The (10-10) face of intermetallic Ti3Co2Au3 (space group P-62m) (11.8 Å thick film) was studied in r2SCAN meta-GGA, where its E_vac − E_F equals 4.1 eV.
Within DFT (PBEsol), a (101) film of ZrTiAg (about 10 Å thick, with Li for the outermost Ag) is found to have a density of states within about 0.2 eV of the Fermi energy of 1.217 states/eV per atom, a spin polarisation near the Fermi level of 0.77 % and a largest on-site spin moment of 0.406 μB.
PtNb2Te6 (space group C2/m) was studied in rVV10, where its bulk modulus equals 34 GPa.
Within SOGGA, Tl substituting for Pb (site 2 of 2) in Cs3RbCd2Pb2 (space group Pm) (1 in 8) is found to have a net spin magnetization integrated over the cell of 0.999 μB and a largest on-site spin moment of 0.092 μB.
Within HSE12s, a neutral Pt self-interstitial in CaPtGe (calcium platinum germanide) (space group P31m) (supercell of 27 atoms) is found to have a density of states within about 0.4 eV of the Fermi energy of 0.269 states/eV per atom.
Within HSEsol, intermetallic Ti4MnRh3 (space group P4/mmm) (remark: doubtful: the cells may differ in a second way, such as a distortion that only some of them made, so their differences needn't come from the stated change) is found to have a density of states within about 0.4 eV of the Fermi energy of 0.502 states/eV per atom.
Within r2SCAN meta-GGA, Cd at the Mo position in Chevrel-phase Mo3Te4 (1/12 substitution) is found to have a substitution energy of 1.5 eV.
Within r2SCAN+D3(BJ)-ATM, Al at the Ga position in ordered In0.5Ga0.5P0.75As0.25 (space group Fmm2) (1/8 substitution) is found to have a substitution energy of -0.4 eV.